Computed values

ZnIn₂ (I4/mcm), (101) face, 4.4 Å thick film by DFT (PBE) → surface energy 0.5 J/m2